reduction [As(HPO4)(OH)4]⁻ + 2 H⁺ + 2 e⁻ → [As(HPO4)(OH)2]⁻ + 2 H2O in aqueous solution, ligand, in any protonation state: phosphate by r2SCAN-D4/SMD//B3LYP-D4 with 12 explicit outer waters (remark: the method's mean absolute error on like measurements is 0.30 V) => standard reduction potential E° versus the standard hydrogen electrode 0.54 V
aqueous half-reaction [Cu(C2H8N2)2(H2O)]²⁺ + e⁻ ⇌ [Cu(C2H8N2)2]⁺ + H2O, ligand, in any protonation state: ethylenediamine by r2SCAN-D4/SMD//B3LYP-D4 with 12 explicit outer waters (remark: the method's mean absolute error on like measurements is 0.30 V) => standard reduction potential E° versus the standard hydrogen electrode -0.56 V
aqueous half-reaction [VO(H2O)5]²⁺ + H⁺ + e⁻ ⇌ [V(OH)(H2O)5]²⁺ by ωB97M-V/SMD//B3LYP-D4 with no outer waters (remark: this method missed its lab check; the method's mean absolute error on like measurements is 0.49 V) => standard reduction potential E° versus the standard hydrogen electrode 0.68 V
aqueous half-reaction [Fe(NH3)2(H2O)4]³⁺ + e⁻ ⇌ [Fe(NH3)2(H2O)4]²⁺ by ωB97M-V/SMD//B3LYP-D4 with no outer waters and a literature proton hydration energy (remark: this method missed its lab check; the method's mean absolute error on like measurements is 0.49 V) => standard reduction potential E° versus the standard hydrogen electrode 1.66 V
single-electron reduction of the [Fe(C6H4O2)(H2O)4]⁺ cation to its neutral form in water, ligand, in any protonation state: catecholate by r2SCAN-D4/SMD//B3LYP-D4 with no outer waters and a literature proton hydration energy (remark: the same calculation in ωB97M-V/SMD missed its lab check; the method's mean absolute error on like measurements is 0.26 V; a ligand is largely a radical, so the oxidation state is only formal) => standard reduction potential E° versus the standard hydrogen electrode -0.39 V
aqueous half-reaction [SnCl4(OH)2]²⁻ + 2 H⁺ + 2 e⁻ ⇌ [SnCl4]²⁻ + 2 H2O by r2SCAN-D4/SMD//B3LYP-D4 with 12 explicit outer waters (remark: the method's mean absolute error on like measurements is 0.30 V; a species may have a lower form) => standard reduction potential E° versus the standard hydrogen electrode 0.19 V
the aqueous half-reaction [VO2Cl2]⁻ + H2O + H⁺ + e⁻ ⇌ [VOCl2(OH)(H2O)]⁻ by ωB97M-V/C-PCM//B3LYP-D4 with no outer waters (remark: the same calculation in ωB97M-V/SMD missed its lab check) => standard reduction potential E° versus the standard hydrogen electrode 0.89 V
the aqueous half-reaction [MnCl(H2O)5]²⁺ + e⁻ ⇌ [MnCl(H2O)5]⁺ by r2SCAN-D4/SMD//B3LYP-D4 with no outer waters and a literature proton hydration energy (remark: the same calculation in ωB97M-V/SMD missed its lab check; the method's mean absolute error on like measurements is 0.26 V) => standard reduction potential E° versus the standard hydrogen electrode 1.42 V